Simulation summary

PbNb2O6 in C2/m, -1.5% isotropic strain within the (001) plane by hybrid DFT (HSE06) -> lowest optical-branch frequency at the BZ center (negative for an imaginary mode) 50.89 cm⁻¹
PdNi2Zn in P4/mmm by DFT (r2SCAN) -> magnetization M 0.35 μB per atom
Hf2MoNi in P4/mmm by vdW-DF3-opt1 -> density of states within about 0.2 eV of the Fermi energy 0.848 states/eV per atom, mean Fermi velocity ⟨v_F⟩ 3.538 10⁵ m/s
WC2 in R-3m by DFT (PBEsol) -> volume per atom 9.0 Å^3/atom
MgSbSe2I in C2/m, -0.8% uniaxial deformation along [100] by r2SCAN+rVV10 -> calculated energy band gap 1.51 eV
AlB4P4Sb in I-4 by AFQMC -> cohesive energy (E_coh) 4.729 eV atom⁻¹
InGaSSe2 in Cc by hybrid DFT (HSE06) -> volume per atom 26.9 Å^3/atom
NiTeSe4 in P-1, lattice fixed to that of PtTeSe4 by PBEsol+DMFT -> largest long-lived d-shell local moment in the paramagnetic state 0.166 μB, maximum instantaneous local moment of a d shell 1.112 μB, quasiparticle mass enhancement factor m*/m_b 1.129
Cu2SiSe3 in Imm2, at 1 GPa by DFT (r2SCAN) -> volume per atom 20.4 Å^3/atom
MgAuAl4 in C2/m by hybrid DFT (HSE06) -> volume per atom 17.1 Å^3/atom
Y2NBi in P4/nmm, -1% isotropic strain within the (110) plane by DFT (PBEsol) -> calculated energy band gap 0.00 eV
Ni3In in I4/mmm by AM05 (remark: without LO-TO splitting) -> highest Γ-point phonon frequency 261 cm⁻¹
NiBi2 in C2/m, at 1 GPa by WC -> density of states within about 0.2 eV of the Fermi energy 0.452 states/eV per atom
Cs4ZnSb2 in R-3m by DFT (PBEsol) -> lowest optical-branch frequency at the BZ center (negative for an imaginary mode) 21.26 cm⁻¹
Co2Cd2Ge in P-3m1 by DFT (r2SCAN) -> ρ 8.757 g/cm^3, mean nearest-neighbour distance 2.488 Å, unit-cell parameter a 4.019 Å, c 5.631 Å, mean distance d_avg of the 11 nearest atoms from the Cd site 2.864 Å
YAu in P63/mmc by MACE-MPA-0 (machine-learned potential) (remark: without LO-TO splitting) -> highest Γ-point phonon frequency 130 cm⁻¹